First-principles data

Q: What does PET-MAD-S 1.6 (machine-learned potential) give for In₂AlP₂Bi [P3̄m1]?
A: The E_form is -0.14 eV/atom.

Task: estimate the r2SCAN+D3(BJ) result for Na₃AgI₃Br [Pm3̄m].
Answer: E_form -1.43 eV/atom

Q: What does SevenNet-0 (machine-learned potential) give for MgRuCoSi [F4̄3m]?
A: The E_form is -0.33 eV/atom.

Task: estimate the DFT (r2SCAN) result for Cs₂PdF₆ [P3̄m1].
Answer: E_form -2.36 eV/atom

Task: estimate the OFR2 result for LaV₂Si₂C [P4/mmm].
Answer: E_form -0.68 eV/atom

Q: What does PET-MAD-S 1.6 (machine-learned potential) give for Sr₂CdP₂ [Cmc2₁]?
A: The E_form is -1.10 eV/atom.

Task: estimate the DFT (r2SCAN) result for BaCa₃Sn₈ [R32].
Answer: E_form -0.38 eV/atom

Task: estimate the DFT (r2SCAN) result for Hg2CdZnTe4 [I-4].
Answer: E_form -0.38 eV/atom

Q: What does DFT-PBEsol give for HfGeN₂O [I4mm]?
A: The E_form is -1.26 eV/atom.

Task: estimate the DFT-PBEsol result for HfSi2Ge3N8 [C2/m].
Answer: E_form -0.58 eV/atom

Q: What does DFT-PBEsol give for SrAl₂S₄ (strontium thioaluminate) [I422]?
A: The E_form is -1.46 eV/atom.

Task: estimate the TM result for Fr₄SeS₅ [Cm].
Answer: E_form -0.91 eV/atom